AM05 run on SrB4O7 (Pmn21), Ge substituting for B (site 2 of 2), 1 in 16 (remark: doubtful: it includes the strain energy of another functional's geometry) finished: ΔE_sub = 5.65 eV
HSE06 run on MoAl5 (R-3c, No. 167), substitutional Mg on the Mo site (Mg(Mo)), on 1 of 8 sublattice sites finished: ΔE_sub = 2.89 eV
PBEsol run on La2YSb2 (P4/mbm, No. 127), substitutional Si on the Sb site (Si(Sb)), on 1 of 16 sublattice sites finished: ΔE_sub = 0.91 eV
r2SCAN run on Fe2Al3Si (Fd-3m), Co substituting for Si, 1 in 4 (remark: doubtful) finished: ΔE_sub = 0.98 eV
r²SCAN+rVV10+SOC run on NbReS4 (P-1, No. 2), substitutional Ta on the Nb site (Ta(Nb)), on 1 of 6 sublattice sites (remark: doubtful: it includes the strain energy of another functional's geometry) finished: ΔE_sub = -0.08 eV
r2SCAN run on MgZn2O3 (C2221, No. 20), substitutional Al on the Mg site (Al(Mg)), on 1 of 8 sublattice sites finished: ΔE_sub = -0.36 eV
r2SCAN run on SrCoO2Br (Cmcm), Cl substituting for Br, 1 in 6 (remark: doubtful: the cells may be in different spin or electronic states, so their differences needn't come from the stated change) finished: ΔE_sub = -0.56 eV
PBEsol run on Si6CGe5 (C222, No. 21), substitutional Al on the Si site (Al(Si)) (next to 1 C), on 1 of 12 sublattice sites (remark: doubtful) finished: ΔE_sub = 0.03 eV
mBEEF run on Li7AuN2 (Cmmm, No. 65), substitutional Si on the N site (Si(N)), on 1 of 12 sublattice sites (remark: doubtful: it includes the strain energy of another functional's geometry) finished: ΔE_sub = 2.62 eV
PBEsol run on TaRuAu (I4mm, No. 107), substitutional Ga on the Au site (Ga(Au)), on 1 of 9 sublattice sites finished: ΔE_sub = -0.73 eV
PET-OMat-S+D3(BJ) (machine-learned potential) run on ordered Ga0.875Al0.125P0.25Sb0.75 (Cm, No. 8), substitutional Sn on the Ga site (Sn(Ga)) (site 4 of 7), on 1 of 21 sublattice sites finished: ΔE_sub = 0.55 eV
HSE06+D3(BJ) run on TaW3S8 (Imm2, No. 44), substitutional As on the S site (As(S)) (site 4 of 4), on 1 of 16 sublattice sites (remark: doubtful: it includes the strain energy of another functional's geometry) finished: ΔE_sub = 2.47 eV
PBEsol run on magnesium aluminate spinel (Fd-3m, No. 227), substitutional Ti on the Mg site (Ti(Mg)), on 1 of 8 sublattice sites finished: ΔE_sub = 2.95 eV
r²SCAN+rVV10 run on LaRuSbO6 (P312, No. 149), substitutional Bi on the Ru site (Bi(Ru)), on 1 of 6 sublattice sites finished: ΔE_sub = 0.52 eV
PET-OMat-S+D3(BJ) (machine-learned potential) run on Cd2HfSnO6 (R3, No. 146), substitutional Al on the Sn site (Al(Sn)), on 1 of 4 sublattice sites finished: ΔE_sub = -1.68 eV
r²SCAN+D4 run on Al4PAs3 (P3m1), S substituting for As (site 2 of 3), 1 in 12 finished: ΔE_sub = 0.40 eV
MACE-MPA-0 (machine-learned potential) run on Ca3AsP2 (P-62m, No. 189), substitutional Si on the As site (Si(As)), on 1 of 6 sublattice sites finished: ΔE_sub = 1.49 eV
PBEsol run on ZrRhAu (I4mm), Mn substituting for Rh, 1 in 9 finished: ΔE_sub = 1.15 eV
r2SCAN run on Fr2CdTe2 (Ibam, No. 72), substitutional Cu on the Cd site (Cu(Cd)), on 1 of 6 sublattice sites finished: ΔE_sub = 1.77 eV
r²SCAN+D3(BJ) run on ordered Hg0.5Zn0.5Se0.25Te0.75 (Pm, No. 6), substitutional Cl on the Se site (Cl(Se)) (site 1 of 2), on 1 of 4 sublattice sites (remark: doubtful) finished: ΔE_sub = 0.12 eV
HSE06 run on Ti2ZnSn (P4/mmm, No. 123), substitutional Al on the Sn site (Al(Sn)), on 1 of 8 sublattice sites finished: ΔE_sub = 0.02 eV
r2SCAN run on CdCN2 (R-3m), Ge substituting for C, 1 in 16 finished: ΔE_sub = 3.20 eV
SCAN+rVV10 run on Ca5SbP2 (Fmmm, No. 69), substitutional Se on the P site (Se(P)), on 1 of 8 sublattice sites (remark: doubtful: it includes the strain energy of another functional's geometry) finished: ΔE_sub = -0.99 eV
r2SCAN run on MnP-type platinum silicide, substitutional Ag on the Pt site (Ag(Pt)), on 1 of 16 sublattice sites finished: ΔE_sub = 2.44 eV
PBEsol run on K2NaCuF6 elpasolite, substitutional Hg on the Cu site (Hg(Cu)), on 1 of 4 sublattice sites finished: ΔE_sub = 1.95 eV
MS0 run on BaCaFe2O6 (P4/mmm), Cd substituting for Ca, 1 in 4 (remark: doubtful: it includes the strain energy of another functional's geometry) finished: ΔE_sub = 5.27 eV
PBEsol run on Sc2RuPd (P4/mmm), Nb substituting for Sc, 1 in 16 finished: ΔE_sub = 1.13 eV
HSE06 run on CaYPd5Si2 (P4/mmm, No. 123), substitutional La on the Y site (La(Y)), on 1 of 4 sublattice sites (remark: doubtful: it includes the strain energy of another functional's geometry) finished: ΔE_sub = 0.23 eV
r²SCAN+rVV10 run on silver(I) dichromate (Ag2Cr2O7) (C2/m, No. 12), substitutional vanadium on the Cr site, on 1 of 6 sublattice sites finished: ΔE_sub = -1.25 eV
HSE06 run on MgLaCoAl2 (P4/mmm, No. 123), substitutional Pt on the Co site (Pt(Co)), on 1 of 8 sublattice sites finished: ΔE_sub = -1.82 eV
r2SCAN run on In2S2Te (I41md, No. 109), substitutional O on the S site (O(S)), on 1 of 12 sublattice sites finished: ΔE_sub = -1.20 eV
PBEsol run on ScRhPt2 (P4/mmm, No. 123), substitutional Hf on the Sc site (Hf(Sc)), on 1 of 8 sublattice sites finished: ΔE_sub = -0.56 eV